Calculated properties

r2SCAN gives Cr substituting for Ga (Cr_Ga) in β-Ga2O3 [C2/m, No. 12] (Ga octahedral site, q=+1, 2 unpaired spins) a Cr off-centering distance d_off of 0.03 Å.